ScSiZr (P4/nmm, No. 129) was studied in r²SCAN, where its Sc 3d orbital occupancy per atom equals 1.7, its occupied Sc 3d band center relative to the Fermi level equals -1.65 eV, its Zr 4d orbital occupancy per atom equals 3.2, its occupied Zr 4d band center relative to the Fermi level equals -1.64 eV, its Si 3p orbital occupancy per atom equals 3.3 and its occupied Si 3p band center relative to the Fermi level equals -2.38 eV.